Simulation summary

Formula, Space group, Theory, Remark, Result
C1 Pt1 Re2, "R-3m, rhombohedral", r²SCAN, -, formation enthalpy -0.1 eV per atom
SrMgSi, Pnma, "the study of doping limits (r2SCAN, against HSE06's band edges)", -, n-type doping limit below the CBM -0.59 eV; p-type doping limit above the VBM -0.65 eV; minimum of the electron and hole doping limits -0.65 eV
CuTiRuO6, Pna21, r²SCAN, -, bulk modulus B0 189 GPa
O7 V3, "C2/m, monoclinic", r²SCAN, the magnetic order is undecided, largest atom-resolved magnetic moment 0.74 Bohr magnetons; magnetic polarization J 0.10 T; unsigned degree of spin polarisation at EF 85 %; energy change from FM to the most stable non-FM ordering 1 meV per magnetic atom